DFT results

With BEEF-vdW, we obtain for CoAu5In2Bi2 in P3m1 (at 1 GPa) an atomic volume of 23.0 Å³/atom.
With r²SCAN+rVV10, we obtain for Ta3Ni4 in I4/mmm an atomic volume of 13.6 Å³/atom.
With r²SCAN, we obtain for Ca2Pt2Ga in Immm an atomic volume of 21.1 Å³/atom.
With r²SCAN, we obtain for SrNiGa3 in I4mm an atomic volume of 19.1 Å³/atom.
Calculations on Y2SnTe4 in P1 (P1-type ordering) with PET-OMAD-S (machine-learned potential) yield an atomic volume of 33.7 Å³/atom.
Calculations on Cd6S2Se3Te in Cm ((001) biaxial strain, ε = -1.6%) with PBEsol yield an atomic volume of 27.6 Å³/atom.
Calculations on Sb5Ga3As8 in Pmm2 with r²SCAN yield an atomic volume of 27.8 Å³/atom.
With HSE06, we obtain for Tl2VSCl5 in I4mm an atomic volume of 26.7 Å³/atom.
With PBEsol, we obtain for EuAgGa3 in I4mm (remark: not the ground state) an atomic volume of 19.9 Å³/atom.
Calculations on ordered In0.2Al0.4Ga0.4Sb0.6As0.4 in Cm with PBEsol yield an atomic volume of 27.3 Å³/atom.
Calculations on Pb3GeS2SeTe in I4mm with r²SCAN yield an atomic volume of 28.6 Å³/atom.
Calculations on Ta2Ti2Cu3 in P3m1 with HISS yield an atomic volume of 14.9 Å³/atom.